PBEsol run on orthorhombic Sr2Ni2Si5Ge (Amm2, No. 38), pressurized to 4 GPa finished: N(E) within ~0.2 eV of E_F = 0.293 states/eV per atom
HISS+SOC run on TaNbSi3C5 (P3m1) (remark: doubtful: the average over energy may be far from the value at the Fermi level itself, and can even change the other way) finished: N(E) within ~0.2 eV of E_F = 0.234 states/eV per atom
HSE06 run on cubic Pd3Zn (Pm-3m, No. 221), -0.75% biaxial strain parallel to (001) finished: N(E) within ~0.2 eV of E_F = 0.755 states/eV per atom, Fermi-surface average of v_F = 4.480 10⁵ m/s, elastic strain energy = -0.434 meV atom⁻¹, mean in-plane stress σ_∥ (positive = tensile) = 0.624 GPa
HSE06 run on tetragonal TiWCu (P4/nmm, No. 129), +2.4% biaxial strain parallel to (110) finished: N(E) within ~0.2 eV of E_F = 0.406 states/eV per atom
PBEsol run on ZrAg5Ga (P4/mmm), on the lattice of ZrPd5Ga finished: N(E) within ~0.2 eV of E_F = 0.892 states/eV per atom
HISS run on C40 VSi2 (P6422) finished: N(E) within ~0.2 eV of E_F = 0.318 states/eV per atom
LDA (VWN) run on orthorhombic Cd2Ag3 (Immm, No. 71), under uniaxial strain of -4.5% in the [001] direction, other dimensions fixed finished: N(E) within ~0.2 eV of E_F = 0.280 states/eV per atom
r2SCAN run on trigonal Y2ZrN3 (P-3m1, No. 164), pressurized to 16 GPa finished: N(E) within ~0.2 eV of E_F = 0.172 states/eV per atom